First-principles data

Within hybrid DFT (HSE06), an Al-on-Zn substitution (Al(Zn)) in Ni4Cu3Zn [I4/mmm] (1 out of 4) is found to have a density of states within about 0.4 eV of the Fermi energy of 0.345 states/eV per atom.